[r2SCANh] monoclinic F2N2Zn (space group C2/m), at a pressure of 0.5 GPa: calculated VBM–CBM gap = 6.67 eV
[r2SCAN+rVV10] monoclinic Bi2O7Te2 (space group C2/m): calculated VBM–CBM gap = 2.98 eV